Simulation summary

r2SCAN+rVV10 run on monoclinic K2SrY2Se5 (potassium strontium yttrium selenide) in No. 10 finished: ρ = 4.22 g/cm^3, cohesive energy (E_coh) = 4.68 eV atom⁻¹
DFT-PBE run on monoclinic BaLaON in No. 14 finished: ρ = 6.30 g/cm^3, formation energy ΔEcp relative to the most competing phases = 57 meV per atom, cohesive energy (E_coh) = 5.48 eV atom⁻¹
r2SCAN+U+rVV10 run on hexagonal ScVO3 (scandium vanadium oxide) in No. 186 finished: ρ = 4.26 g/cm^3, formation energy ΔEcp relative to the most competing phases = 112 meV per atom
r2SCAN+D3 run on MgTiO2(OH)2 in P21/c finished: ρ = 3.53 g/cm^3, formation energy ΔEcp relative to the most competing phases = 18 meV per atom